Simulation summary

| crystal | symmetry | method | result |
|---|---|---|---|
| Ta2V3Os | R-3m | DFT-r2SCAN | ρ$_{calc}$ 12.92 g cm⁻³; E$_{hull}$ (compound itself excluded from the hull) -60 meV per atom; cohesive energy E$_{c}$ 6.71 eV per atom; total DOS at the Fermi energy 0.62 per eV per atom |
| tetragonal HgAg$_{2}$GeSe$_{4}$(110) | No. 82 | DFT-r2SCAN | adsorption energy of the undissociated H$_{2}$ molecule with the r²SCAN meta-GGA -0.06 eV |